First-principles data

- In$_6$Pd$_5$ (C2/m, monoclinic), neutral indium monovacancy (13-fold site), calculated in a cell of 33 atoms: r²SCAN mean radial shift ⟨Δr⟩ of the defect's first neighbours (negative if inward) -0.023 Å, largest displacement of a host atom 0.222 Å
- Sn$_2$Ge$_5$Si$_9$ (P1, triclinic), neutral tin monovacancy (next to 1 Ge and 3 Si), calculated in a cell of 32 atoms: r²SCAN mean radial shift ⟨Δr⟩ of the defect's first neighbours (negative if inward) -0.742 Å, largest displacement of a host atom 2.434 Å
- HfPt4Se10 (P-3m1), neutral Hf-on-Pt antisite (site 1 of 2), 45-atom cell: r2SCAN+D3(BJ) mean radial shift ⟨Δr⟩ of the defect's first neighbours (negative if inward) 0.162 Å, largest displacement of a host atom 0.215 Å
- TiZrMgO$_5$ (Cm, monoclinic), neutral titanium monovacancy (site 2 of 2), calculated in a cell of 48 atoms: HSE mean radial shift ⟨Δr⟩ of the defect's first neighbours (negative if inward) -0.009 Å, largest displacement of a host atom 0.774 Å
- ZrHfCTe (P-3m1, trigonal), neutral hafnium-on-zirconium antisite defect, calculated in a cell of 32 atoms: r²SCAN mean radial shift ⟨Δr⟩ of the defect's first neighbours (negative if inward) -0.031 Å, largest displacement of a host atom 0.032 Å
- Zn$_2$PdTa (P4/mmm, tetragonal), neutral palladium-on-tantalum antisite defect, calculated in a cell of 32 atoms: r²SCAN mean radial shift ⟨Δr⟩ of the defect's first neighbours (negative if inward) -0.022 Å, largest displacement of a host atom 0.053 Å
- Pt$_9$FeZr$_2$ (P4/mmm, tetragonal), neutral iron-on-platinum antisite defect (site 1 of 4), calculated in a cell of 24 atoms: GGA-PBEsol (remark: not the ground state) mean radial shift ⟨Δr⟩ of the defect's first neighbours (negative if inward) -0.027 Å, largest displacement of a host atom 0.049 Å
- ZnPt$_2$CaSi (P4/nmm, tetragonal), neutral platinum monovacancy (5-fold site), calculated in a cell of 30 atoms: r²SCAN mean radial shift ⟨Δr⟩ of the defect's first neighbours (negative if inward) -0.033 Å, largest displacement of a host atom 0.077 Å
- La2IrNi4Sb3 (P-4m2), neutral Ni-on-Sb antisite (4-fold site), 30-atom cell: r²SCAN mean radial shift ⟨Δr⟩ of the defect's first neighbours (negative if inward) 0.005 Å, largest displacement of a host atom 0.392 Å
- LiReO3 (R3c), neutral Re-on-Li antisite, 40-atom cell: r²SCAN (remark: doubtful: the result may have an error that comes from the set-up or the analysis) mean radial shift ⟨Δr⟩ of the defect's first neighbours (negative if inward) -0.186 Å
- ZnPd$_9$Nb$_2$ (P4/mmm, tetragonal), neutral palladium-on-niobium antisite defect, calculated in a cell of 24 atoms: r²SCAN mean radial shift ⟨Δr⟩ of the defect's first neighbours (negative if inward) 0.021 Å, largest displacement of a host atom 0.102 Å
- CuNiMo (P-6m2, hexagonal), neutral molybdenum-on-nickel antisite defect, calculated in a cell of 36 atoms: r²SCAN mean radial shift ⟨Δr⟩ of the defect's first neighbours (negative if inward) 0.055 Å, largest displacement of a host atom 0.092 Å
- RhMn (Pm-3m, cubic), neutral manganese monovacancy, calculated in a cell of 32 atoms: GGA-PBEsol mean radial shift ⟨Δr⟩ of the defect's first neighbours (negative if inward) -0.011 Å, largest displacement of a host atom 0.036 Å
- AlB2-type VB$_2$, neutral boron monovacancy, calculated in a cell of 24 atoms: r²SCAN mean radial shift ⟨Δr⟩ of the defect's first neighbours (negative if inward) -0.044 Å, largest displacement of a host atom 0.044 Å
- AgPd$_2$Sr$_5$ (Fmmm, orthorhombic), neutral silver monovacancy, calculated in a cell of 32 atoms: r²SCAN mean radial shift ⟨Δr⟩ of the defect's first neighbours (negative if inward) 0.058 Å, largest displacement of a host atom 0.081 Å
- Cu$_4$AuHf (F-43m, cubic), neutral gold monovacancy, calculated in a cell of 24 atoms: r²SCAN mean radial shift ⟨Δr⟩ of the defect's first neighbours (negative if inward) -0.018 Å, largest displacement of a host atom 0.018 Å